First-principles data

With RPBE on rescaled r2SCAN geometries, we obtain for C trapped at a vacancy of W in WSi2 (space group I4/mmm) (C next to 5 Si) (remark: not checked against measurements) a binding energy Eb between the vacancy and the C interstitial (zero-point vibrations omitted, positive if binding is favourable) of 1.63 eV and a zero-point-corrected vacancy binding energy E_bind of interstitial C (ZPE from r2SCAN, positive when binding is favorable) of 1.64 eV.

With RPBE on rescaled r2SCAN geometries, we obtain for C trapped at a vacancy of N in V2N (space group P-31m) (the lowest of the inequivalent N sites, C next to 6 V) (remark: not checked against measurements; the lowest interstitial has a host atom off its site, which may take a high barrier to reach; in the undisturbed crystal it would dissolve less, bind to vacancies more strongly and perhaps move faster) a binding energy Eb between the vacancy and the C interstitial (zero-point vibrations omitted, positive if binding is favourable) of 1.99 eV and a zero-point-corrected vacancy binding energy E_bind of interstitial C (ZPE from r2SCAN, positive when binding is favorable) of 1.99 eV.